DFT results

Calculations on La on Hf's site next to interstitial H in monoclinic HfO2 in P21/c (charge +1, C1 symmetry, atom: the defect's H, with 1 O, 1 Hf and 1 La as neighbours) with r2SCAN yield an Einstein frequency along the stiffest axis (all other atoms fixed) of 3401 cm-1, an Einstein wavenumber along the intermediate principal axis (all other atoms fixed) of 836 cm-1 and a lowest vibrational wavenumber from the single-atom partial Hessian (all other atoms frozen) of 705 cm-1.
Calculations on interstitial O next to interstitial O in monoclinic ZrO2 in P21/c (charge +1, at a 3-fold site of O, C1 symmetry, atom: the defect's O with the longer distance to its nearest O, with 1 O and 3 Zr as neighbours) with r2SCAN yield an Einstein frequency along the stiffest axis (all other atoms fixed) of 688 cm-1, an Einstein wavenumber along the intermediate principal axis (all other atoms fixed) of 432 cm-1 and a lowest vibrational wavenumber from the single-atom partial Hessian (all other atoms frozen) of 337 cm-1.